DFT results

When neutral V_Ge (9-fold site) in hexagonal TiNbGe (P-62m) (27-atom cell) is calculated with SOGGA, the mean density of states in a window of roughly ±0.4 eV centred on EF is 0.643 states/eV per atom.
When tetragonal In2CuCl2Br2 (I4/mmm) is calculated with HSE06, the mean density of states in a window of roughly ±0.4 eV centred on EF is 0.415 states/eV per atom.